When GaBP$_2$ in P$\bar{4}$m2 is calculated with PET-OMat-S (machine-learned potential), the shear modulus (Hill average) is 75.32 GPa, the Young's modulus (Hill average) is 184.0 GPa, the elastic constant C11 is 213.2 GPa, the elastic constant C12 is 39.24 GPa, the elastic constant C13 is 69.73 GPa and the elastic constant C33 is 208.9 GPa.